Q: What does ωB97M-V//ωB97X-D3(BJ) give for the gas-phase dissociative electron attachment e⁻ + InMe(OEt) → InMe + OEt⁻ (remark: not checked against measurements)?
A: The thermochemical threshold at 0 K is 0.22 eV.

Task: estimate the ωB97M-V//ωB97X-D3(BJ) result for dissociative electron attachment to gas-phase Mn(OH)(CO)3 producing Mn(CO)3⁻ and OH (remark: not checked against measurements; the double hybrid and the other functionals disagree; a ground state's spin is unsure; spin-contaminated).
Answer: thermochemical threshold at 0 K 3.08 eV

Task: estimate the r2SCAN-D4//ωB97X-D3(BJ) result for the gas-phase dissociative ionization e⁻ + AgCl(PMe3) → AgCl + PMe3⁺ + 2 e⁻ (remark: not checked against measurements).
Answer: thermochemical threshold at 0 K 9.57 eV

Task: estimate the ωB97M-V//ωB97X-D3(BJ) result for the gas-phase dissociative ionization e⁻ + GaMe(vinyl) → Ga(vinyl)⁺ + CH3 + 2 e⁻ (remark: not checked against measurements).
Answer: thermochemical threshold at 0 K 9.24 eV

Q: What does CCSD(T)//ωB97X-D3(BJ) give for the reaction MoO2(NH2)(g) + e⁻ → MoO2⁺(g) + NH2⁻(g) + e⁻ (remark: not checked against measurements; some of this molecule's thresholds have a large triples correction)?
A: The thermochemical threshold at 0 K is 12.00 eV.

Q: What does B2GP-PLYP-D3(BJ)//ωB97X-D3(BJ) give for the gas-phase dissociative ionization e⁻ + ZnMe2(py) → ZnMe2⁺ + pyridine + 2 e⁻ (py: pyridine) (remark: not checked against measurements)?
A: The thermochemical threshold at 0 K is 9.31 eV.

Task: estimate the r2SCAN-D4//ωB97X-D3(BJ) result for the gas-phase ion-pair formation e⁻ + ZnMe(OCH2CF3) → Zn(OCH2CF3)⁻ + CH3⁺ + e⁻ (remark: not checked against measurements).
Answer: thermochemical threshold at 0 K 11.18 eV

Task: estimate the PBE0-D3(BJ)//ωB97X-D3(BJ) result for the gas-phase dissociative ionization e⁻ + 4-MeC6H4NH2 → C6H6N (SMILES Nc1cc[c]cc1) + CH3⁺ + 2 e⁻ (parent molecule: 4-methylaniline).
Answer: thermochemical threshold at 0 K 14.35 eV

Task: estimate the ωB97M-V//ωB97X-D3(BJ) result for the gas-phase dissociative ionization e⁻ + Co(SiCl3)(CO)3 → Co(CO)3 + SiCl3⁺ + 2 e⁻ (remark: not checked against measurements; the double hybrid and the other functionals disagree).
Answer: thermochemical threshold at 0 K 9.97 eV

Q: What does ωB97M-V//ωB97X-D3(BJ) give for the gas-phase dissociative ionization e⁻ + c-C4H6F2 → C4H6F⁺ (SMILES F[C]1CCC1) + F + 2 e⁻ (parent molecule: 1,1-difluorocyclobutane)?
A: The thermochemical threshold at 0 K is 12.25 eV.

Q: What does r2SCAN-D4//ωB97X-D3(BJ) give for the gas-phase dissociative ionization e⁻ + Ru(EtCp)(CO)2 → Ru(CO)2⁺ + EtCp + 2 e⁻ (remark: not checked against measurements)?
A: The thermochemical threshold at 0 K is 11.62 eV.

Q: What does r2SCAN-D4//ωB97X-D3(BJ) give for the gas-phase ion-pair formation e⁻ + Hf(NH2)2(NMe2) → Hf(NH2)(NMe2)⁺ + NH2⁻ + e⁻ (remark: not checked against measurements)?
A: The thermochemical threshold at 0 K is 9.74 eV.

Q: What does r2SCAN-D4//ωB97X-D3(BJ) give for the gas-phase dissociative ionization e⁻ + SH(NEtMe) → SH + NEtMe⁺ (rearranged) + 2 e⁻ (remark: not checked against measurements)?
A: The thermochemical threshold at 0 K is 7.61 eV.

Q: What does r2SCAN-D4//ωB97X-D3(BJ) give for gas-phase negative ion formation via e⁻ + TiHCl → TiH + Cl⁻ (remark: not checked against measurements)?
A: The thermochemical threshold at 0 K is 1.28 eV.

Task: estimate the B2GP-PLYP-D3(BJ)//ωB97X-D3(BJ) result for the gas-phase dissociative electron attachment e⁻ + MoF5(NHMe) → MoF4(NHMe)⁻ + F (remark: not checked against measurements).
Answer: thermochemical threshold at 0 K 1.05 eV

Q: What does r2SCAN-D4//ωB97X-D3(BJ) give for the gas-phase dissociative electron attachment e⁻ + Hf(OMe)3 → Hf(OMe)2 + OCH3⁻ (remark: not checked against measurements)?
A: The thermochemical threshold at 0 K is 3.80 eV.

Task: estimate the ωB97M-V//ωB97X-D3(BJ) result for the reaction GeH3Cl(g) + e⁻ → GeH3⁺(g) + Cl(g) + 2e⁻ (remark: not checked against measurements).
Answer: thermochemical threshold at 0 K 11.99 eV

Q: What does r2SCAN-D4//ωB97X-D3(BJ) give for the reaction RhCl(PF3)2(g) + e⁻ → Rh(PF3)2⁺(g) + Cl(g) + 2e⁻ (remark: not checked against measurements)?
A: The thermochemical threshold at 0 K is 11.33 eV.

Task: estimate the ωB97M-V//ωB97X-D3(BJ) result for the gas-phase dissociative ionization e⁻ + Ga(OEt)3 → Ga(OEt)2⁺ + OEt + 2 e⁻ (remark: not checked against measurements; a structure keeps a stray imaginary mode).
Answer: thermochemical threshold at 0 K 10.66 eV

Q: What does r2SCAN-D4//ωB97X-D3(BJ) give for the gas-phase dissociative ionization e⁻ + GeHI → GeI + H⁺ + 2 e⁻ (remark: not checked against measurements)?
A: The thermochemical threshold at 0 K is 16.27 eV.

Task: estimate the r2SCAN-D4//ωB97X-D3(BJ) result for the reaction CoHF(g) + e⁻ → CoF⁺(g) + H(g) + 2e⁻ (remark: not checked against measurements).
Answer: thermochemical threshold at 0 K 11.65 eV

Q: What does B2GP-PLYP-D3(BJ)//ωB97X-D3(BJ) give for the dissociative (e,2e) reaction of gas-phase SbF2 leading to neutral SbF and the F⁺ ion (remark: not checked against measurements)?
A: The thermochemical threshold at 0 K is 21.84 eV.

Q: What does r2SCAN-D4//ωB97X-D3(BJ) give for gas-phase negative ion formation via e⁻ + C2F3Br → C2F3 + Br⁻ (parent molecule: bromotrifluoroethylene) (remark: not checked against measurements)?
A: The thermochemical threshold at 0 K is 0.08 eV.

Q: What does r2SCAN-D4//ωB97X-D3(BJ) give for the gas-phase ion-pair formation e⁻ + In(CH2SiMe3)Cl2 → In(CH2SiMe3)Cl⁺ + Cl⁻ + e⁻ (remark: not checked against measurements)?
A: The thermochemical threshold at 0 K is 6.96 eV.